DFT results

Within MACE-MPA-0 (machine-learned potential), Bi_Si (site 2 of 4) in monoclinic Pt3RuZr4Si4 [Pm] (1 in 8) is found to have a substitution energy E_sub of 2.63 eV.
Within WC, P_Se in B1 lead selenide (1 in 16) (remark: doubtful: it includes the strain energy of another functional's geometry) is found to have a substitution energy E_sub of 1.92 eV.
S substituting for N (site 4 of 4) in In3Al2GaN6 [Cm] (1 in 24) was studied in DFT-PBEsol (remark: doubtful), where its substitution energy E_sub equals 1.27 eV.
Within DFT-PBE, Fe_Ru in tetragonal Al2Ru [I4/mmm] (under -0.5% of biaxial strain in the (001) plane, 1 in 9) (remark: doubtful: it includes the strain energy of another functional's geometry) is found to have a substitution energy E_sub of 1.05 eV.
Be_B in tetragonal ScBS3 [I-4m2] (1 in 5) was studied in DFT-PBEsol, where its substitution energy E_sub equals -1.64 eV.
Within AM05, B_C (site 5 of 5) in trigonal Hf2Si3C5 [P3m1] (1 in 15) (remark: doubtful: it includes the strain energy of another functional's geometry) is found to have a substitution energy E_sub of 1.50 eV.
Zn substituting for Sb in YGe2SbTe5 [P3m1] (1 in 4) was studied in DFT (LDA) (remark: doubtful: it includes the strain energy of another functional's geometry), where its substitution energy E_sub equals 0.20 eV.
As_Se in hexagonal MoSeTe [P-6m2] (1 in 8) was studied in PBE+D3(BJ), where its substitution energy E_sub equals 1.11 eV.
Within DFT-PBEsol, F substituting for N (next to 3 Ti and 3 Zr) in Zr2Ti2CN3 [R-3m] (1 in 12) is found to have a substitution energy E_sub of -0.17 eV.
Ta_Hf in trigonal ordered Hf0.5Ti0.5Te2 [P-3m1] (1 in 4) was studied in PET-MAD-S 1.6 (machine-learned potential) (remark: doubtful: it includes the strain energy of another functional's geometry), where its substitution energy E_sub equals 1.91 eV.
Cu_Ni in orthorhombic Ni2CoRuSi8 [Cmmm] (1 in 4) was studied in PET-OMat-S (machine-learned potential), where its substitution energy E_sub equals 1.34 eV.
Within PET-OMat-S+D3(BJ) (machine-learned potential), Br_Te in a sheet of MoSTe (1 in 12) is found to have a substitution energy E_sub of -0.16 eV.
Within DFT-PBEsol, Cu_Ni in tetragonal NiPtHf2Ge2 [P-4m2] (1 in 4) (remark: doubtful: it includes the strain energy of another functional's geometry) is found to have a substitution energy E_sub of 1.55 eV.
Within vdW-DF2, Nb substituting for Ti in Hf3TiS5Se3 [P3m1] (1 in 4) (remark: doubtful: it includes the strain energy of another functional's geometry) is found to have a substitution energy E_sub of 1.24 eV.
Within r2SCAN+D3(BJ), Sn_Al in orthorhombic ordered Al0.5Ga0.5H3 [Imma] (1 in 4) (remark: doubtful: it includes the strain energy of another functional's geometry) is found to have a substitution energy E_sub of 2.56 eV.
Sb_Se in rhombohedral NiBaSe2 [R-3m] (1 in 16) was studied in DFT-PBE (remark: doubtful: it includes the strain energy of another functional's geometry), where its substitution energy E_sub equals 1.87 eV.
B substituting for Si in Si2GeO6 [C2] (1 in 8) was studied in DFT (r2SCAN) (remark: doubtful: it includes the strain energy of another functional's geometry), where its substitution energy E_sub equals 4.59 eV.
Within DFT-PBE, Mn_Ti in orthorhombic ordered Zr0.5Ti0.5H [Pmmm] (1 in 8) (remark: doubtful: it includes the strain energy of another functional's geometry) is found to have a substitution energy E_sub of 1.02 eV.
Mn_Co in orthorhombic cobalt monoboride [Pnma] (1 in 16) was studied in PET-OMat-S (machine-learned potential), where its substitution energy E_sub equals 0.03 eV.
Br_Se (next to 3 Ti) in trigonal ordered Hf0.5Ti0.5Se2 [P-3m1] (1 in 16) was studied in SevenNet-0 (machine-learned potential) (remark: doubtful: it includes the strain energy of another functional's geometry), where its substitution energy E_sub equals -0.48 eV.
Cu substituting for Pd in PdCoSi4 [P4/mmm] (1 in 4) was studied in LAK (remark: doubtful: it includes the strain energy of another functional's geometry), where its substitution energy E_sub equals 1.05 eV.
Cd_Bi (site 2 of 2) in orthorhombic ordered BiOBr0.5Cl0.5 [Imma] (1 in 8) was studied in SevenNet-0+D3(BJ) (machine-learned potential), where its substitution energy E_sub equals 1.43 eV.
O_C (site 1 of 2) in hexagonal AlTa6SiC4 [P-6m2] (1 in 16) was studied in DFT-PBEsol, where its substitution energy E_sub equals -1.21 eV.
B_Ge (site 5 of 7) in trigonal ordered Si0.125Ge0.875 [P3m1] (1 in 28) was studied in PET-OMat-S (machine-learned potential), where its substitution energy E_sub equals 1.00 eV.
As substituting for Se in SbSeI [P21/c] (1 in 12) was studied in r2SCAN+rVV10 (remark: doubtful: it includes the strain energy of another functional's geometry), where its substitution energy E_sub equals 1.57 eV.
Within optB88-vdW, Br substituting for Se (site 3 of 4) in Hf3TiSe8 [P2/m] (1 in 16) is found to have a substitution energy E_sub of -0.22 eV.
Cd_Ga in CuPt-type In0.5Ga0.5As (1 in 7) was studied in DFT-PBEsol, where its substitution energy E_sub equals 0.82 eV.
Within PET-MAD-S 1.6+D3(BJ) (machine-learned potential), Te_As (site 3 of 3) in monoclinic In6PAs5 [P2] (1 in 10) is found to have a substitution energy E_sub of -0.17 eV.
Within PET-MAD-S 1.6 (machine-learned potential), Zr_Ti (site 2 of 2) in orthorhombic ordered TiSi0.75Ge0.25 [Fmmm] (1 in 16) is found to have a substitution energy E_sub of 0.17 eV.
Within LAK, B_Sn in rhombohedral ordered MgSn0.5Ge0.5O3 [R3] (1 in 4) (remark: doubtful: it includes the strain energy of another functional's geometry) is found to have a substitution energy E_sub of 3.75 eV.
Sn_Si (site 4 of 4) in monoclinic MoTiHf2Si4 [Pm] (1 in 16) was studied in DFT-PBE, where its substitution energy E_sub equals 2.18 eV.
Sn_Bi (site 2 of 2) in tetragonal Bi2Pt2ScY [P-4m2] (1 in 8) was studied in DFT (r2SCAN), where its substitution energy E_sub equals -0.36 eV.